compound  space group  functional  remark  ω_max(Γ) [cm⁻¹]
BaSb₂Se₄  P2₁/c, #14  r2SCAN+rVV10  without LO-TO splitting  227
BiAsTe₂Se  R3m, #160  r2SCAN+rVV10  without LO-TO splitting  195